MnRuPtZn (F-43m, cubic) | DFT-r2SCAN | states at Fermi level with spin-orbit coupling: 0.59 per eV per atom | cohesive energy with spin-orbit coupling: 4.34 eV/atom
Rb2TlCd2F7 (I4/mmm, tetragonal) | DFT-r2SCAN | mean Bader charge (Rb): 0.90 e | mean Bader charge (Tl): 0.89 e | mean Bader charge (Cd): 1.48 e | mean Bader charge (F): -0.81 e
CaMgPtGa2 (Imm2, orthorhombic) | DFT-r2SCAN | plasma frequency: 5.73 eV | rms Fermi velocity: 7.05 ×10⁵ m/s | resistivity times mean free path: 11.3 ×10⁻¹⁶ Ω m² | lowest plasma frequency: 5.15 eV | highest plasma frequency: 6.24 eV | resistivity times mean free path along best axis: 10.8 ×10⁻¹⁶ Ω m²
Pt2PdGa (P4/mmm, tetragonal) | DFT-r2SCAN | shear modulus: 65.9 GPa | Young's modulus: 179 GPa | Poisson ratio: 0.36 | density: 15.9 g/cm³ | hydrostatic bulk modulus: 217 GPa | universal anisotropy index: 0.37